Simulation summary

- YRh3B2 (0001) in P6/mmm, #191, terminated by half a plane of YB2 over 3 Rh: DFT-r2SCAN vacuum work function 3.14 eV
- MgRu2O6 (10-10) in P321, #150, terminated by O over 2 O and MgRu: DFT-r2SCAN vacuum work function 5.87 eV